Simulation summary

In2GaAlTe4 [C2]; r2SCAN+rVV10; electron effective mass m* 0.32 m_e
ZrTi2Co [Cmcm]; r2SCAN; partial DOS of Zr 4d states at E$_{F}$ per eV and Zr atom 0.95; partial DOS of Ti 3d states at E$_{F}$ per eV and Ti atom 0.79; partial DOS of Co 3d states at E$_{F}$ per eV and Co atom 0.46
C$_{3}$H$_{3}$Br$_{2}$Cu$_{2}$N$_{3}$ [P6$_{3}$mc]; r2SCAN+rVV10; distance to the convex hull 186 meV per atom; cohesive energy of the solid 4.39 eV per atom; crystallographic density D$_{x}$ 3.39 g/cm3
MgInGaO$_{4}$ [Imma]; r2SCAN; r2SCAN-calculated gap in the absence of spin-orbit effects 2.68 eV
C$_{16}$H$_{21}$NO$_{2}$ [P2$_{1}$]; r2SCAN+rVV10; distance to the convex hull 131 meV per atom; cohesive energy of the solid 4.75 eV per atom; crystallographic density D$_{x}$ 1.29 g/cm3
Y$_{2}$RhSi$_{2}$ [C2/m]; r2SCAN; DOS at the Fermi level 0.40 per eV per atom
cubic Rb2TiF6 [Fm-3m]; HSE06; calculated energy band gap 7.32 eV
LaYInAl [F-43m]; r2SCAN; average volume of lanthanum atoms by Bader partitioning 25.1 Å3; average volume of yttrium atoms by Bader partitioning 18.9 Å3; average volume of indium atoms by Bader partitioning 33.5 Å3; average volume of aluminum atoms by Bader partitioning 31.4 Å3
HfPd$_{2}$Au$_{6}$ [C2/m]; r2SCAN (remark: metallic, and in good metals electrons carry most of the heat); B/G 3.99; longitudinal speed of sound 3.55 km s⁻¹; S-wave velocity V$_{S}$ 1.54 km s⁻¹; average sound velocity 1.74 km s⁻¹; Debye characteristic temperature 200 K; glass limit of κ$_{lat}$ 0.55 W/(m·K)
Ac(OH)$_{2}$I [P2$_{1}$/m]; HSE06; calculated minimum vertical gap between the valence and conduction bands 4.75 eV; calculated fundamental gap including spin–orbit effects 4.41 eV; calculated lowest direct bandgap including spin-orbit interaction 4.41 eV
ordered Sr$_{0.5}$Ca$_{0.5}$PuTe$_{2}$ [P2/m]; r2SCAN+rVV10; D(E$_{F}$) with spin-orbit interaction 0.63 per eV per atom
TlNbOBr4 [C2]; r2SCAN+rVV10; V$_{zz}$(Tl) -2.35 ×10²¹ V/m²; (V$_{xx}$ − V$_{yy}$)/V$_{zz}$ at the Tl site 0.01; V$_{zz}$(Nb) -16.0 ×10²¹ V/m²; (V$_{xx}$ − V$_{yy}$)/V$_{zz}$ at the Nb site 0.09; unsigned quadrupole coupling constant (QCC) of Nb 124 MHz; max. NQR freq. (Nb) 20.6 MHz